Calculated properties

We ran HSE06 hybrid DFT on the (110) surface of Rh4PtGa5 [P4/mmm] (8.3 Å film) and found that its calculated band gap is 0.00 eV.